Calculated properties

With r2SCAN, we obtain for ZrPdAl5 (P4/mmm) an elastic tensor component C11 of 219 GPa, an elastic tensor component C12 of 39.7 GPa, an elastic tensor component C13 of 79.6 GPa, an elastic tensor component C33 of 206 GPa, an elastic tensor component C44 of 61.8 GPa and an elastic tensor component C66 of 54.1 GPa. With r2SCAN, we obtain for Nd2Mn3Sb4S12 (P-1) an elastic tensor component C24 of 2.1 GPa, an elastic tensor component C25 of -5.2 GPa, an elastic tensor component C26 of -5.4 GPa, an elastic tensor component C34 of 2.4 GPa, an elastic tensor component C35 of -4.9 GPa and an elastic tensor component C36 of -3.0 GPa. With r2SCAN, we obtain for Ba3Cu2Sc2O5S2 (I4/mmm) an elastic tensor component C11 of 172 GPa, an elastic tensor component C12 of 90.4 GPa, an elastic tensor component C13 of 62.3 GPa, an elastic tensor component C33 of 105 GPa, an elastic tensor component C44 of 55.2 GPa and an elastic tensor component C66 of 70.3 GPa. With r2SCAN, we obtain for Fe2Pd9Ag (P4/mmm) an elastic tensor component C11 of 220 GPa, an elastic tensor component C12 of 152 GPa, an elastic tensor component C13 of 151 GPa, an elastic tensor component C33 of 223 GPa, an elastic tensor component C44 of 81.5 GPa and an elastic tensor component C66 of 84.4 GPa. With r2SCAN, we obtain for SnB4S7 (Pmn2_1) an elastic tensor component C11 of 116 GPa, an elastic tensor component C12 of 30.4 GPa, an elastic tensor component C13 of 18.7 GPa, an elastic tensor component C22 of 152 GPa, an elastic tensor component C23 of 9.2 GPa and an elastic tensor component C33 of 149 GPa. Calculations on Ba2Zn4In3Ga (P-4m2) with r2SCAN yield an elastic tensor component C11 of 82.8 GPa, an elastic tensor component C12 of 20.6 GPa, an elastic tensor component C13 of 35.5 GPa, an elastic tensor component C33 of 74.7 GPa, an elastic tensor component C44 of 20.6 GPa and an elastic tensor component C66 of 23.7 GPa. With r²SCAN+rVV10, we obtain for AuSnPSe3 (P-1) an elastic tensor component C44 of 8.5 GPa, an elastic tensor component C55 of 10.9 GPa, an elastic tensor component C66 of 7.6 GPa, an elastic tensor component C14 of -2.3 GPa, an elastic tensor component C15 of -0.8 GPa and an elastic tensor component C16 of -2.9 GPa. With r²SCAN+rVV10, we obtain for Cu3SbTe4 (I-42m) an elastic tensor component C11 of 76.2 GPa, an elastic tensor component C12 of 48.6 GPa, an elastic tensor component C13 of 47.4 GPa, an elastic tensor component C33 of 74.4 GPa, an elastic tensor component C44 of 28.5 GPa and an elastic tensor component C66 of 26.1 GPa. With r²SCAN+U, we obtain for spiroffite-type Co2Te3O8 an elastic tensor component C44 of 22.7 GPa, an elastic tensor component C55 of 42.9 GPa, an elastic tensor component C66 of 19.6 GPa, an elastic tensor component C15 of 1.1 GPa, an elastic tensor component C25 of 6.9 GPa and an elastic tensor component C35 of -4.1 GPa. Calculations on Ba2TaO4 (I4/mmm) with r²SCAN+rVV10 yield an elastic tensor component C11 of 206 GPa, an elastic tensor component C12 of 15.2 GPa, an elastic tensor component C13 of 6.5 GPa, an elastic tensor component C33 of 25.4 GPa, an elastic tensor component C44 of 1.5 GPa and an elastic tensor component C66 of 41.5 GPa. Calculations on Zr4Ru3Ir (Pmmm) with r2SCAN yield an elastic tensor component C44 of 85.3 GPa, an elastic tensor component C55 of 68.1 GPa and an elastic tensor component C66 of 68.6 GPa. Calculations on Ag2MgSnSe4 (I-42m) with r²SCAN+rVV10 yield an elastic tensor component C11 of 59.1 GPa, an elastic tensor component C12 of 48.0 GPa, an elastic tensor component C13 of 46.7 GPa, an elastic tensor component C33 of 65.9 GPa, an elastic tensor component C44 of 15.3 GPa and an elastic tensor component C66 of 19.9 GPa. With r²SCAN+rVV10, we obtain for C18H8N4Se2Te2 (P-1) an elastic tensor component C11 of 25.7 GPa, an elastic tensor component C12 of 8.5 GPa, an elastic tensor component C13 of 9.0 GPa, an elastic tensor component C22 of 27.5 GPa, an elastic tensor component C23 of 20.1 GPa and an elastic tensor component C33 of 26.1 GPa. With r²SCAN+U, we obtain for Ca2ZrWO6 (P2_1/c) an elastic tensor component C44 of 78.7 GPa, an elastic tensor component C55 of 57.1 GPa, an elastic tensor component C66 of 106 GPa, an elastic tensor component C15 of 3.9 GPa, an elastic tensor component C25 of 3.7 GPa and an elastic tensor component C35 of 7.0 GPa. Calculations on Nd2S3 (Pnma) with r2SCAN yield an elastic tensor component C11 of 113 GPa, an elastic tensor component C12 of 56.2 GPa, an elastic tensor component C13 of 60.0 GPa, an elastic tensor component C22 of 152 GPa, an elastic tensor component C23 of 52.5 GPa and an elastic tensor component C33 of 121 GPa. With r2SCAN, we obtain for MgP6N12H4 (Cmce) an elastic tensor component C44 of 73.6 GPa, an elastic tensor component C55 of 69.6 GPa and an elastic tensor component C66 of 107 GPa. Calculations on SrY5S6 (C2/m) with r2SCAN yield an elastic tensor component C46 of 31.0 GPa. Calculations on YMgAg (P-62m) with r2SCAN yield an elastic tensor component C11 of 82.4 GPa, an elastic tensor component C12 of 44.2 GPa, an elastic tensor component C13 of 57.5 GPa, an elastic tensor component C33 of 70.9 GPa and an elastic tensor component C44 of 33.7 GPa. Calculations on Cr2XeF10 (P-1) with r²SCAN+U+rVV10 yield an elastic tensor component C44 of 14.3 GPa, an elastic tensor component C55 of 13.9 GPa, an elastic tensor component C66 of 8.6 GPa, an elastic tensor component C14 of -3.7 GPa, an elastic tensor component C15 of 3.0 GPa and an elastic tensor component C16 of 0.5 GPa. Calculations on CaAg2In (P63/mmc) with r2SCAN yield an elastic tensor component C11 of 106 GPa, an elastic tensor component C12 of 51.8 GPa, an elastic tensor component C13 of 35.6 GPa, an elastic tensor component C33 of 86.9 GPa and an elastic tensor component C44 of 23.1 GPa. With r2SCAN, we obtain for Sr4AgSn3 (Pmm2) an elastic tensor component C11 of 49.1 GPa, an elastic tensor component C12 of 20.9 GPa, an elastic tensor component C13 of 26.8 GPa, an elastic tensor component C22 of 60.1 GPa, an elastic tensor component C23 of 17.6 GPa and an elastic tensor component C33 of 56.6 GPa. Calculations on Ca3Pd4Sb4 (Immm) with r2SCAN yield an elastic tensor component C11 of 135 GPa, an elastic tensor component C12 of 54.1 GPa, an elastic tensor component C13 of 51.1 GPa, an elastic tensor component C22 of 154 GPa, an elastic tensor component C23 of 54.9 GPa and an elastic tensor component C33 of 143 GPa. Calculations on AuZnIn4 (P4/mmm) with r2SCAN yield an elastic tensor component C11 of 86.4 GPa, an elastic tensor component C12 of 41.9 GPa, an elastic tensor component C13 of 46.2 GPa, an elastic tensor component C33 of 80.9 GPa, an elastic tensor component C44 of 23.0 GPa and an elastic tensor component C66 of 17.4 GPa. Calculations on CaTi11O20 (P-1) with r²SCAN+U yield an elastic tensor component C44 of 74.5 GPa, an elastic tensor component C55 of 87.4 GPa, an elastic tensor component C66 of 71.7 GPa, an elastic tensor component C14 of -0.9 GPa, an elastic tensor component C15 of -9.8 GPa and an elastic tensor component C16 of -5.3 GPa. With r2SCAN, we obtain for ScPd2Al2 (C2/m) an elastic tensor component C46 of -3.7 GPa. With r2SCAN, we obtain for Mg2Ir2B (Immm) an elastic tensor component C11 of 286 GPa, an elastic tensor component C12 of 108 GPa, an elastic tensor component C13 of 65.8 GPa, an elastic tensor component C22 of 332 GPa, an elastic tensor component C23 of 89.4 GPa and an elastic tensor component C33 of 223 GPa. Calculations on alpha-FeP4 (P21/c) with r2SCAN yield an elastic tensor component C46 of 18.9 GPa. With r2SCAN, we obtain for Hg (Im-3m) an elastic tensor component C11 of 21.1 GPa, an elastic tensor component C12 of 17.4 GPa and an elastic tensor component C44 of 4.7 GPa. Calculations on VRh (Cmmm) with r2SCAN yield an elastic tensor component C44 of 136 GPa, an elastic tensor component C55 of 61.1 GPa and an elastic tensor component C66 of 99.5 GPa. With r²SCAN+U, we obtain for Cu2Mn3Sn(PO4)6 (P1) an elastic tensor component C45 of 8.1 GPa, an elastic tensor component C46 of 1.7 GPa and an elastic tensor component C56 of -11.2 GPa. With r²SCAN+U, we obtain for BaSr3Co4O12 (P1) an elastic tensor component C24 of -0.6 GPa, an elastic tensor component C25 of -3.5 GPa, an elastic tensor component C26 of 0.9 GPa, an elastic tensor component C34 of 0.3 GPa, an elastic tensor component C35 of 0.4 GPa and an elastic tensor component C36 of -0.3 GPa. With r2SCAN, we obtain for PrMnB4 (Pbam) an elastic tensor component C11 of 440 GPa, an elastic tensor component C12 of 37.9 GPa, an elastic tensor component C13 of 72.2 GPa, an elastic tensor component C22 of 426 GPa, an elastic tensor component C23 of 69.9 GPa and an elastic tensor component C33 of 275 GPa.